Computed values

* monoclinic hafnium(IV) oxide, Li-In pair (Liᵢ–In(Hf)): HSE (remark: some electrons of In_Hf–Li_i(-2) may be the host's own) metastable charge-state transition level (-/2-) referenced to the VBM 5.43 eV, metastable charge-state transition level (-/2-) under the CBM 0.25 eV
* NiTi₂O₅ (Cmcm, orthorhombic), (100)-oriented surface, terminated by NiTi₂O₅ over NiTi₂O₅: r²SCAN+U sphere-integrated magnetisation of the outermost nickel atoms 1.65 μB
* Mg₂TiRh₅B₂ (P4/mbm, tetragonal), (110)-oriented surface, terminated by B over MgRh₂: r²SCAN electron work function 4.06 eV
* WMoSe₄ (P6̄m2, hexagonal), interstitial H (Hᵢ): r²SCAN+rVV10 with HSE06 band edges (remark: further charges may be stable) charge-state transition level (+/-) referenced to the VBM 1.33 eV, charge-state transition level (+/-) under the CBM 0.09 eV
* defect chalcopyrite CdAl₂Te₄, Li incorporated on the Cd sublattice (Li(Cd)): DD-RSH-CAM (remark: further charges may be stable) charge-state transition level (0/-) referenced to the VBM 0.35 eV, charge-state transition level (0/-) under the CBM 2.55 eV
* Sr₃Al₂SnSi (Immm, orthorhombic), randomly mixed alloy: r²SCAN cell volume per atom 29.9 Å³/atom
* C₅H₃CuIN₃S (P2₁/c, monoclinic): r²SCAN+rVV10 layer thickness z_max − z_min from atomic coordinates 9.38 Å, bulk interlayer spacing 9.93 Å, nearest atom-pair distance across the interlayer gap 3.11 Å
* Pt₂SnS₆ (C2/m, monoclinic): r²SCAN+rVV10 electron affinity (EA) of a single layer 4.73 eV, layer thickness z_max − z_min from atomic coordinates 2.82 Å, bulk interlayer spacing 5.61 Å, nearest atom-pair distance across the interlayer gap 3.57 Å
* LuCoC (P4₂/mmc, tetragonal), (103)-oriented surface, terminated by a half layer of Co over Lu: r²SCAN electron work function 3.77 eV
* BaSr₂FeO₅ (Immm, orthorhombic): r²SCAN energy above the convex hull 45 meV atom⁻¹, cohesive energy Ec 5.27 eV per atom, ρ 5.58 g/cc
* Mg2NbN3 (C2/c), Pr on Mg's site: HSE (remark: further charges may be stable; 4f levels left out) charge-state transition level (+/0) referenced to the VBM 2.07 eV, charge-state transition level (+/0) under the CBM 0.23 eV
* HfTiO₄ (hafnium titanate) (P1̄, triclinic), O interstitial (Oᵢ): r²SCAN with HSE06 band edges number of unpaired electrons (q = +2) 0.00, number of unpaired electrons (q = +1) 1, number of unpaired electrons (q = 0) 0.00, number of unpaired electrons (q = -2) 0.00
* InGaO₃ (R3̄, rhombohedral), Mg incorporated on the Ga sublattice (Mg(Ga)): r²SCAN with HSE06 band edges (remark: further charges may be stable) emission FWHM at 300 K for electron capture in charge state 0 0.62 eV
* MgBeSe₂ (I4̄2d, tetragonal), Mg vacancy (V(Mg)), in the growth that favours it most: r²SCAN with HSE06 band edges (remark: further charges may be stable) formation energy with the Fermi level at midgap 1.00 eV
* Al2O3 (Pna21), (110) surface, ending in AlO (out of Al5O8) over Al4O7 (out of Al5O8) and Al6O8, from the bulk band edges: r²SCAN CBM depth below vacuum 1.27 eV [lab value: Al2O3 (phase not stated): electron affinity = 1 eV]
* RuMo₂Se₄ (P1̄, triclinic), Mo vacancy (V(Mo)), site 2i at 0.26 0.46 0.59, in the growth that favours it most: r²SCAN with HSE06 band edges (remark: further charges may be stable) formation energy with the Fermi level at midgap 2.53 eV